In experiments on Pm2O3 (Ia-3), the density is 6.85 g/cm³ (C-form (cubic)). Calculations on bixbyite-type promethium oxide with r2SCAN meta-GGA yield a density of 6.68 g/cm³ and an energy above competing phases of -472 meV/atom. With r²SCAN+U+rVV10, we obtain for LiV(PO$_{4}$)(OH) (No. 2) a density of 3.26 g/cm³ and an energy above competing phases of -17 meV/atom. With r²SCAN+rVV10, we obtain for Ca$_{2}$BiF (No. 63) a density of 5.16 g/cm³, an energy above competing phases of 8 meV/atom and a cohesive energy of 4.24 eV/atom. With r²SCAN+rVV10, we obtain for Ba$_{2}$BiNbO$_{6}$ (No. 148) a density of 7.15 g/cm³, an energy above competing phases of 18 meV/atom and a cohesive energy of 5.85 eV/atom. Calculations on Hg3Se2F2 (I213) with r²SCAN+rVV10 yield a density of 9.28 g/cm³, an energy above competing phases of -45 meV/atom and a cohesive energy of 2.25 eV/atom. Calculations on tetragonal Mn2YGeSi (I4mm) with r2SCAN meta-GGA yield a density of 5.72 g/cm³, an energy above competing phases of 4 meV/atom, a cohesive energy of 4.43 eV/atom and a states at Fermi level of 0.69 per eV per atom. Calculations on ScAu$_{2}$Al (No. 225) with DFT-LDA yield a density of 11.54 g/cm³, an energy above competing phases of 8 meV/atom and a states at Fermi level of 0.46 per eV per atom. With r²SCAN+rVV10, we obtain for Ba2CaB6O12 (R-3) a density of 3.72 g/cm³, an energy above competing phases of 8 meV/atom and a cohesive energy of 6.70 eV/atom. With r²SCAN+rVV10, we obtain for AgCdInPo$_{3}$ (No. 8) a density of 7.19 g/cm³, a cohesive energy of 2.59 eV/atom and a states at Fermi level of 0.01 per eV per atom. Calculations on dolomite-type SrSn(BO$_{3}$)$_{2}$ with r2SCAN meta-GGA yield a density of 4.51 g/cm³, an energy above competing phases of -17 meV/atom and a cohesive energy of 6.07 eV/atom. With r²SCAN+U, we obtain for Cu$_{2}$CoO$_{4}$ (No. 227) a density of 5.90 g/cm³, an energy above competing phases of 81 meV/atom and a states at Fermi level of 0.03 per eV per atom. When NaSbO3 (R-3) is measured, the density is 4.82 g/cm³ (brizziite, specific gravity). With r2SCAN meta-GGA, we obtain for ilmenite sodium antimonate a density of 4.94 g/cm³ and a cohesive energy of 4.22 eV/atom. With r²SCAN+rVV10, we obtain for Ca$_{2}$Mg$_{2}$As$_{2}$O (No. 139) a density of 3.72 g/cm³, an energy above competing phases of 6 meV/atom and a cohesive energy of 4.20 eV/atom. Calculations on Hf2Te3 (R-3) with vdW-DF-cx yield a density of 9.14 g/cm³, an energy above competing phases of 10 meV/atom and a states at Fermi level of 0.41 per eV per atom. With r²SCAN+rVV10, we obtain for Ca$_{4}$NH$_{5}$ (No. 164) a density of 2.04 g/cm³, an energy above competing phases of 126 meV/atom and a cohesive energy of 3.22 eV/atom. With r2SCAN meta-GGA, we obtain for Mn$_{5}$Co$_{2}$ (No. 166) a density of 7.31 g/cm³, an energy above competing phases of 65 meV/atom, a cohesive energy of 3.79 eV/atom and a states at Fermi level of 0.49 per eV per atom.